Simulation summary

## gas-phase reaction Ti(OMe)3(OiPr) → Ti(OH)(OMe)3 + propene
transition-state theory on ωB97M-V//PBE0-D3(BJ) results
remark: not checked against measurements
log10 of the high-pressure rate constant in s⁻¹ (200 °C): -14.1
log10 of the high-pressure rate constant in s⁻¹ (300 °C): -9.3
log10 of the high-pressure rate constant in s⁻¹ (400 °C): -5.9

## gas-phase reaction SiHMe(OEt)2 → SiH2Me(OEt) + MeCHO
transition-state theory on ωB97M-V//PBE0-D3(BJ) results
remark: not checked against measurements
log10 of the high-pressure rate constant in s⁻¹ (200 °C): -18.1
log10 of the high-pressure rate constant in s⁻¹ (300 °C): -12.6
log10 of the high-pressure rate constant in s⁻¹ (400 °C): -8.8

## gas-phase reaction SnH3(iPr) → SnH2 + C3H8
transition-state theory on ωB97M-V//PBE0-D3(BJ) results
remark: not checked against measurements
log10 of the high-pressure rate constant in s⁻¹ (200 °C): -11.7
log10 of the high-pressure rate constant in s⁻¹ (300 °C): -7.3
log10 of the high-pressure rate constant in s⁻¹ (400 °C): -4.2

## gas-phase reaction SeH(OEt) → Se + EtOH
transition-state theory on ωB97M-V//PBE0-D3(BJ) results
remark: not checked against measurements; the products need a change of spin
log10 of the high-pressure rate constant in s⁻¹ (200 °C): -5.9
log10 of the high-pressure rate constant in s⁻¹ (300 °C): -2.6
log10 of the high-pressure rate constant in s⁻¹ (400 °C): -0.2

## gas-phase reaction RuHI2 → RuI + HI
transition-state theory on ωB97M(2)//PBE0-D3(BJ) results
remark: not checked against measurements; the saddle lies below the separated products; spin-orbit coupling is treated only roughly
log10 of the high-pressure rate constant in s⁻¹ (200 °C): -7.2
log10 of the high-pressure rate constant in s⁻¹ (300 °C): -3.1
log10 of the high-pressure rate constant in s⁻¹ (400 °C): -0.2

## gas-phase reaction ZnMe(OEt) → ZnMe(OH) + C2H4
transition-state theory on ωB97M-V//PBE0-D3(BJ) results
remark: not checked against measurements
log10 of the high-pressure rate constant in s⁻¹ (200 °C): -14.7
log10 of the high-pressure rate constant in s⁻¹ (300 °C): -9.8
log10 of the high-pressure rate constant in s⁻¹ (400 °C): -6.3

## the gas-phase reaction Zr(OMe)4 → ZrH(OMe)3 + HCHO
transition-state theory on r2SCAN-D4//PBE0-D3(BJ) results
remark: not checked against measurements; the saddle lies below the separated products
log10 of the high-pressure rate constant in s⁻¹ (200 °C): -11.9
log10 of the high-pressure rate constant in s⁻¹ (300 °C): -7.2
log10 of the high-pressure rate constant in s⁻¹ (400 °C): -3.9

## gas-phase reaction Al(OiPr)3 → AlH(OiPr)2 + Me2CO
transition-state theory on PBE0-D3(BJ) results
remark: not checked against measurements; the saddle lies below the separated products
log10 of the high-pressure rate constant in s⁻¹ (200 °C): -1.3
log10 of the high-pressure rate constant in s⁻¹ (300 °C): 1.5
log10 of the high-pressure rate constant in s⁻¹ (400 °C): 3.5

## the gas-phase reaction SbH2(OEt) → SbH + EtOH
transition-state theory on ωB97M(2)//PBE0-D3(BJ) results
remark: not checked against measurements; the products need a change of spin
log10 of the high-pressure rate constant in s⁻¹ (200 °C): -8.3
log10 of the high-pressure rate constant in s⁻¹ (300 °C): -4.5
log10 of the high-pressure rate constant in s⁻¹ (400 °C): -1.8

## the gas-phase reaction AsH2(NEtMe) → AsH + HNEtMe
transition-state theory on CCSD(T)//PBE0-D3(BJ) results
remark: not checked against measurements; the products need a change of spin
log10 of the high-pressure rate constant in s⁻¹ (200 °C): -5.8
log10 of the high-pressure rate constant in s⁻¹ (300 °C): -2.4
log10 of the high-pressure rate constant in s⁻¹ (400 °C): -0.1

## gas-phase reaction SiMe3(NiPr2) → SiHMe3 + iPrN=CMe2
transition-state theory on CCSD(T)//PBE0-D3(BJ) results
remark: not checked against measurements
log10 of the high-pressure rate constant in s⁻¹ (200 °C): -23.3
log10 of the high-pressure rate constant in s⁻¹ (300 °C): -17.0
log10 of the high-pressure rate constant in s⁻¹ (400 °C): -12.5

## gas-phase reaction In(NEtMe)3 → InH(NEtMe)2 + MeN=CHMe
transition-state theory on CCSD(T)//PBE0-D3(BJ) results
remark: not checked against measurements
log10 of the high-pressure rate constant in s⁻¹ (200 °C): -2.7
log10 of the high-pressure rate constant in s⁻¹ (300 °C): 0.0
log10 of the high-pressure rate constant in s⁻¹ (400 °C): 2.0

## gas-phase reaction TaCl4(NHMe) → TaHCl4 + HN=CH2
transition-state theory on r2SCAN-D4//PBE0-D3(BJ) results
remark: not checked against measurements; the saddle lies below the separated products
log10 of the high-pressure rate constant in s⁻¹ (200 °C): -8.2
log10 of the high-pressure rate constant in s⁻¹ (300 °C): -4.5
log10 of the high-pressure rate constant in s⁻¹ (400 °C): -1.9

## gas-phase reaction Al(NEtMe)3 → AlH(NEtMe)2 + MeN=CHMe
transition-state theory on ωB97M(2)//PBE0-D3(BJ) results
remark: not checked against measurements
log10 of the high-pressure rate constant in s⁻¹ (200 °C): -5.1
log10 of the high-pressure rate constant in s⁻¹ (300 °C): -2.0
log10 of the high-pressure rate constant in s⁻¹ (400 °C): 0.3

## gas-phase reaction Hf(OMe)3(OtBu) → Hf(OH)(OMe)3 + Me2C=CH2
transition-state theory on ωB97M(2)//PBE0-D3(BJ) results
remark: not checked against measurements
log10 of the high-pressure rate constant in s⁻¹ (200 °C): -14.9
log10 of the high-pressure rate constant in s⁻¹ (300 °C): -9.8
log10 of the high-pressure rate constant in s⁻¹ (400 °C): -6.3

## gas-phase reaction Se(OMe)2 → SeH(OMe) + HCHO
transition-state theory on PBE0-D3(BJ) results
remark: not checked against measurements
log10 of the high-pressure rate constant in s⁻¹ (200 °C): -7.0
log10 of the high-pressure rate constant in s⁻¹ (300 °C): -3.5
log10 of the high-pressure rate constant in s⁻¹ (400 °C): -1.0

## the gas-phase reaction Bi(NMe2)3 → BiH(NMe2)2 + MeN=CH2
transition-state theory on r2SCAN-D4//PBE0-D3(BJ) results
remark: not checked against measurements
log10 of the high-pressure rate constant in s⁻¹ (200 °C): -5.5
log10 of the high-pressure rate constant in s⁻¹ (300 °C): -2.2
log10 of the high-pressure rate constant in s⁻¹ (400 °C): 0.2

## gas-phase reaction TeH(SH) → Te + H2S
transition-state theory on ωB97M-V//PBE0-D3(BJ) results
remark: not checked against measurements; the products need a change of spin
log10 of the high-pressure rate constant in s⁻¹ (200 °C): -2.8
log10 of the high-pressure rate constant in s⁻¹ (300 °C): 0.0
log10 of the high-pressure rate constant in s⁻¹ (400 °C): 1.9

## gas-phase reaction BMe2(vinyl) → BHMe2 + C2H2
transition-state theory on ωB97M-V//PBE0-D3(BJ) results
remark: not checked against measurements
log10 of the high-pressure rate constant in s⁻¹ (200 °C): -11.6
log10 of the high-pressure rate constant in s⁻¹ (300 °C): -7.2
log10 of the high-pressure rate constant in s⁻¹ (400 °C): -4.1

## gas-phase reaction GeMe3(iPr) → GeHMe3 + propene
transition-state theory on r2SCAN-D4//PBE0-D3(BJ) results
remark: not checked against measurements
log10 of the high-pressure rate constant in s⁻¹ (200 °C): -28.1
log10 of the high-pressure rate constant in s⁻¹ (300 °C): -20.9
log10 of the high-pressure rate constant in s⁻¹ (400 °C): -15.8

## the gas-phase reaction BH2(NMe2) → BH + HNMe2
transition-state theory on ωB97M-V//PBE0-D3(BJ) results
remark: not checked against measurements; the saddle lies below the separated products; the program warned about an electronic state
log10 of the high-pressure rate constant in s⁻¹ (200 °C): -38.3
log10 of the high-pressure rate constant in s⁻¹ (300 °C): -28.5
log10 of the high-pressure rate constant in s⁻¹ (400 °C): -21.6

## the gas-phase reaction AlMe2(NiPr2) → AlMe2(NHiPr) + propene
transition-state theory on ωB97M(2)//PBE0-D3(BJ) results
remark: not checked against measurements
log10 of the high-pressure rate constant in s⁻¹ (200 °C): -18.1
log10 of the high-pressure rate constant in s⁻¹ (300 °C): -12.6
log10 of the high-pressure rate constant in s⁻¹ (400 °C): -8.7

## the gas-phase reaction Ga(vinyl)Cl2 → GaHCl2 + C2H2
transition-state theory on ωB97M-V//PBE0-D3(BJ) results
remark: not checked against measurements
log10 of the high-pressure rate constant in s⁻¹ (200 °C): -15.0
log10 of the high-pressure rate constant in s⁻¹ (300 °C): -10.0
log10 of the high-pressure rate constant in s⁻¹ (400 °C): -6.5

## gas-phase reaction ZnH(NEtMe) → ZnH(NHMe) + C2H4
transition-state theory on r2SCAN-D4//PBE0-D3(BJ) results
remark: not checked against measurements
log10 of the high-pressure rate constant in s⁻¹ (200 °C): -15.5
log10 of the high-pressure rate constant in s⁻¹ (300 °C): -10.4
log10 of the high-pressure rate constant in s⁻¹ (400 °C): -6.8